Simulation summary

| Compound | Space group | Theory | Remark | Excess enthalpy over a mechanical mixture of P3m1 Ac₂NOCl and P3m1 Ac₂NOBr [meV atom⁻¹] |
|---|---|---|---|---|
| Ac4 Br1 Cl1 N2 O2 | Cm, No. 8 | r²SCAN+D3(BJ)-ATM | doubtful: it includes the strain energy of another functional's geometry | 3.962 |